Computed values

At the vdW-DF-C09 level, the rhombohedral Mg5Y (10-10) surface (space group R32) (6.4 Å thick film) shows an electron work function of 3.0 eV.
According to vdW-DF2, Cs2Y2S3Te (space group P3m1) has a reciprocal of the direction-averaged inverse hole effective mass of 0.493 m0.
At the vdW-DF3-opt1 level, Sn substituting for Pb in K2Pb2O3 (space group I213) (1 in 8) shows a substitutional energy of -0.7 eV.
According to DFT (PBEsol), the hexagonal CoPdNi2 (11-20) surface (space group P-6m2) (7.7 Å thick film) has an average nearest-neighbor distance ⟨dNN⟩ of 2.400 Å, a film thickness t from the outermost nuclear positions of 6.865 Å and a minimum interatomic distance of 2.321 Å.